DFT results

We ran r2SCAN+rVV10 on the band of the Si-O stretch of O bonded to Hf and Si (mixed with the Hf-O stretch of O bonded to Hf and Si; one mode per cell) at the reacting site after the step O-HfCl3* + H → O-HfCl2* + HCl (earlier: HfCl4 binds at O-H and loses Cl as HCl) on α-cristobalite SiO2(101) with 4.9 single silanols per nm² (1.6 nm² cell) (remark: not checked against measurements; the product may have lower forms) and found that its infrared band strength per cell for out-of-plane polarisation is 240 km/mol.